DFT results

- LuBiO3 (Pnma), (100) surface, 12.2 Å film: WC EA 3.17 eV
- orthorhombic sodium iodate (100) surface (Pnma), slab thickness = 9.6 Å: LDA EA 3.49 eV
- LiRhS2 (P-3m1), (10-10) surface, 6.2 Å film: TASK EA 5.09 eV
- LiAlP2S6 (C2/c), sheet, 2 layers: rev-vdW-DF2 EA 3.87 eV
- monoclinic NaAuSe₂ (010) surface (P2₁/c), slab thickness = 12.5 Å: HSE12s+SOC EA 4.71 eV
- TiGa2F8 (C2/m), (010) surface, 6.9 Å film: HISS+SOC EA 3.71 eV
- tetragonal MgGa₂Te₄ (101) surface (I4̄2m), slab thickness = 5.4 Å: PBEsol EA 4.28 eV
- rhombohedral LaAuO (112̄0) surface (R3̄m), slab thickness = 8.1 Å: r2SCAN EA 2.64 eV
- monoclinic ordered Ga₀.₈Al₀.₂P₀.₈Sb₀.₂ (010) surface (Cm), slab thickness = 7.9 Å: PBEsol EA 4.24 eV
- BiInSb2Te6 (Pm), sheet, 1 layer: MGGAC (remark: doubtful) EA 4.78 eV
- tetragonal BaCaPb (101) surface (P4/nmm), slab thickness = 13.3 Å: HISS EA 3.84 eV
- AgOF (C2/m), (010) surface, 9.6 Å film: r2SCAN EA 5.40 eV